| crystal | case | theory | remark | C_Q (e²qQ/h) of ¹⁷O [MHz] |
|---|---|---|---|---|
| amorphous InGaZnO$_{4}$ quenched at 270 K/ps | O atom (bonded to 2 In and 1 Zn; 3.17 Å from the defect) at interstitial H (charge +1; as a hydroxyl; nearest metals Zn at 2.5 Å, Zn at 2.5 Å, In at 2.7 Å, Ga at 3.0 Å and Ga at 3.0 Å) | LAK on r2SCAN geometries | such values missed their lab check; a learned potential made the glass | 4.95 |